DFT results

Compound  Symmetry  System  Functional  Net spin moment of the cell [μB]  Largest spin moment on one atom [μB]
SrHF  I-4m2, no. 119  O substitutional on F, 1-in-8 doping, with +0.75% equibiaxial strain parallel to (001)  PBEsol  1  0.418